DFT results

Crystal & System & Functional & Remark & Result \\
\hline
amorphous HfO2 film surface with an areal OH density of 6.7/nm² & reaction O-H* + HfCp(NMe2)3 → O-Hf(C5H5)(NMe2)2* + HNMe2 (HfCp(NMe2)3 = (cyclopentadienyl)tris(dimethylamido)hafnium) at a full inhibitor layer of trimethoxy(propyl)silane (bound by Si(nPr)(OMe)3 + H* → SiC5H13O2* + CH4O; 2.5 per nm²), less one molecule per cell,, 1.19 nm² supercell & r2SCAN+rVV10 & one patch of a glass that a learned potential made & partial charge of the reacting O atom at the transition state from Bader analysis -1.33 e; partial charge of the reacting H atom at the transition state from Bader analysis 0.59 e; partial charge of the reacting Hf atom at the transition state from Bader analysis 2.40 e; partial charge of the reacting N atom at the transition state from Bader analysis -1.26 e \\
amorphous Al2O3 film surface with an areal OH density of 7.2/nm² & reaction O-H* + MoCl5 → O-MoCl4* + HCl at a full inhibitor layer of CF3C2H4SH (bound by CF3C2H4SH + OH* → C3H4SF3* + H2O; 2.7 per nm²), less one molecule per cell,, 1.11 nm² supercell & r2SCAN+rVV10 & an unconfirmed saddle; one patch of a glass that a learned potential made; the slab has a lower form & partial charge of the reacting O atom at the transition state from Bader analysis -1.28 e; partial charge of the reacting H atom at the transition state from Bader analysis 0.51 e; partial charge of the reacting Mo atom at the transition state from Bader analysis 2.10 e; partial charge of the reacting Cl atom at the transition state from Bader analysis -0.55 e \\
amorphous SiO2 film surface with an areal OH density of 4.1/nm² & reaction O-H* + Ru(EtCp)2 → O-Ru(EtCp)* + EtCpH (Ru(EtCp)2 = bis(ethylcyclopentadienyl)ruthenium) at a full inhibitor layer of butyl(dimethylamino)dimethylsilane (bound by SiMe2(nBu)(NMe2) + H* → SiC6H15* + C2H7N; 2.1 per nm²), less one molecule per cell,, 1.45 nm² supercell & r2SCAN+rVV10 & an unconfirmed saddle; one patch of a glass that a learned potential made; the slab has a lower form & partial charge of the reacting O atom at the transition state from Bader analysis -1.57 e; partial charge of the reacting H atom at the transition state from Bader analysis 0.20 e; partial charge of the reacting Ru atom at the transition state from Bader analysis 0.80 e; partial charge of the reacting C atom at the transition state from Bader analysis -0.10 e \\
amorphous TiO2 with 4.1 OH per nm² & reaction O-H* + Ru(EtCp)2 → O-Ru(EtCp)* + EtCpH (Ru(EtCp)2 = bis(ethylcyclopentadienyl)ruthenium) at a full inhibitor layer of trimethoxy(propyl)silane (bound by Si(nPr)(OMe)3 + H* → SiC5H13O2* + CH4O; 2.0 per nm²), less one molecule per cell,, 1.46 nm² cell & r2SCAN+rVV10 & one patch of a glass that a learned potential made & partial charge of the reacting O atom at the transition state from Bader analysis -1.12 e; partial charge of the reacting H atom at the transition state from Bader analysis 0.44 e; partial charge of the reacting Ru atom at the transition state from Bader analysis 0.80 e; partial charge of the reacting C atom at the transition state from Bader analysis -0.18 e \\